We ran SCAN on BiNbO4 (C2/c) (remark: doubtful: it includes the strain energy of another functional's geometry) and found that its E_f is -2.20 eV/atom.
When Pb3P4 (P-43m) is calculated with PBEsol, the E_f is 0.39 eV/atom.